With r2SCAN+rVV10//rev-vdW-DF2, we obtain for the decomposition of chemisorbed or physisorbed NiCl$_2$ to surface-bound NiCl and Cl on Ni/Si-terminated NiSi(111) (remark: this method puts whole depositions too far uphill) an energy change of the surface reaction, each species adsorbed on its own of -0.78 eV. Calculations on the gas-phase dissociative electron attachment e⁻ + P(tBu) → P⁻ + tBu with B2GP-PLYP-D3(BJ)//ωB97X-D3(BJ) (remark: not checked against measurements) yield a 0 K thermochemical threshold energy of 1.71 eV. Calculations on an adsorbed NH$_2$ layer on the Si-terminated (210) surface of HfSi (lattice constants b < c < a) (surface cell area 1.07 nm²) with RPBE//rev-vdW-DF2 (remark: not checked against measurements; lies above a mixture of thinner and denser layers in rev-vdW-DF2) yield an E$_{form}$ per adsorbate (mean, 14.0 nm⁻², reference states NH$_3$(g), H$_2$(g)) of 0.46 eV. With rev-vdW-DF2//r2SCAN+rVV10, we obtain for MgCp2 adsorbed on bare anatase TiO2(101) (associative (non-dissociative) adsorption at 0.86 nm⁻²) (remark: not checked against measurements; partly dissociated, with a bond stretched by over 18%) an adsorption energy (negative if bound) of -1.05 eV. Calculations on copper on the silicon site (CuSi) in β-SiC (ground-state configuration in each charge state) with DD-r2SCAN (remark: the spin is unsure; not checked against measurements) yield a minimum principal component of the elastic dipole tensor, charge state +1, Fermi level at the valence band maximum (positive for expansion) of -0.9 eV, a middle of the three eigenvalues of the elastic dipole P, charge state q = +1, Fermi level pinned at the VBM, P > 0 for expansion of 6.6 eV and a P$_{max}$(q = +1, E$_F$ = E$_{VBM}$), largest eigenvalue of the elastic dipole tensor (positive = expansion) of 6.6 eV. With B2GP-PLYP-D3(BJ)//ωB97X-D3(BJ), we obtain for the gas-phase dissociative ionization e⁻ + MoCp2(OH)2 → MoCp2(OH) + OH⁺ + 2 e⁻ (remark: not checked against measurements) a 0 K thermochemical threshold energy of 16.00 eV. Calculations on Co migration by the vacancy mechanism in Nb4N3 (space group I4/mmm) (on Nb's site, paired with a vacancy of Nb) with r2SCAN (remark: not checked against measurements) yield a vacancy–solute binding energy, positive for attraction of 0.17 eV. Calculations on cation-anion co-doped m-ZrO$_2$ (P21/c), Sc on 6.25% of cation sites, F on 3.12% of anion sites (stress-free, Zr$_{30}$Sc$_2$O$_{62}$F$_2$ SQS supercell, one configuration) with r2SCAN+rVV10 (remark: not checked against measurements) yield a B$_{VRH}$ of 177 GPa and a shear modulus (Voigt–Reuss–Hill average) of 90 GPa. Calculations on LiMgPdSb (space group No. 216) (r2SCAN-optimized geometry) with LAK (remark: the lattice has imaginary phonons at 295 K in one or more functionals) yield a ρ₀λ product (constant mean free path approximation) of 57.2 ×10⁻¹⁶ Ω m². With rev-vdW-DF2, we obtain for C2H5SH(ads) on clean Mo(110) (associative (non-dissociative) adsorption at 0.89 nm⁻²) (remark: the same calculation in r2SCAN+rVV10 missed its lab check; at best metastable, as a reacted form is lower in r2SCAN+rVV10) an adsorption energy (negative if bound) of -1.74 eV. With PBEsol + dilute-defect thermodynamics, we obtain for a titanium monovacancy (VTi) in Ti$_5$Si$_3$ (space group No. 193) (site with 4 equivalent positions in the cell and 3.2 symmetry) (remark: the same calculation in r2SCAN missed its lab check on diffusion in compounds) an Arrhenius formation energy at 300 °C at exact stoichiometry of 2.86 eV, an Arrhenius formation energy at 300 °C in Si-rich material (0.2 at.% excess Si) of 1.99 eV and an Arrhenius formation energy at 300 °C in Ti-rich material (0.2 at.% excess Ti) of 3.40 eV. Calculations on the reaction in which Br$_2$ in water oxidizes the gallium–arsenic bond of the GaAs model cluster Ga(OH)$_2$(H$_2$O)-AsH$_2$ (microsolvated by 3 additional H2O, c(etchant) = 1 mol/L, oxidation in multiple steps) with r2SCAN-D4/SMD//B3LYP-D4 (remark: this method missed its lab check; no saddle was found, so a constrained structure stands in for it; includes the metal's uptake of water; the metal may hold too few waters) yield a Gibbs energy of the first transition state relative to the separated reactants (As-Br forms and Br-Br breaks, 25 °C) of 3.4 kJ/mol.